| Formula | Space group | Case | Functional | Remark | Result |
|---|---|---|---|---|---|
| V<sub>3</sub>Ni<sub>2</sub>(110) | I4/mmm | 7.0 Å film | GGA-PBEsol | - | E<sub>surf</sub> 3.02 J/m^2 |
| fluorite-type PtSn<sub>2</sub> | - | W<sub>Sn</sub>, 1 in 16 | r²SCAN | doubtful | energy of substitution 2.34 eV |
| MgCu4Sn-type MgYNi<sub>4</sub> | - | - | HSE | - | mean density of states in a window of roughly ±0.4 eV centred on E<sub>F</sub> 0.456 states/eV per atom |
| CuZrF<sub>6</sub>(001) | C2/m | 8.3 Å film | GGA-PBEsol | - | valence band maximum below the vacuum level 8.33 eV |